Simulation summary

Within SOGGA, the (110) surface of Ru2CuAl3 in P4/mmm (8.6 Å film) is found to have a work function of 4.8 eV. The (110) surface of TaPt in P4/nmm (11.8 Å film) was studied in DFT (LDA), where its work function equals 4.7 eV. The (100) surface of Sc5SnBi4 in I4/m (9.4 Å film) was studied in DFT (PBEsol), where its work function equals 4.3 eV. Within DFT (r2SCAN), the (11-20) surface of BaMg2Ag4Zn in R-3m (4.6 Å film) is found to have a work function of 3.3 eV. The (110) surface of Li2PtAl in F-43m (10.6 Å film) was studied in r²SCAN+SOC, where its work function equals 3.8 eV. Within DFT (PBEsol), a (010) surface slab of La6Ag5Al (about 8 Å thick ({110} on the underlying cubic axes), with Mg for the outermost Ag) is found to have a work function of 3.4 eV. The (100) surface of ZrMnPt2 in I4/mmm (6.0 Å film) was studied in DFT (PBEsol), where its work function equals 4.4 eV. The (100) surface of ZrCu2Si2 in I4/mmm (5.6 Å film) was studied in hybrid DFT (HSE06) (remark: doubtful), where its work function equals 4.5 eV.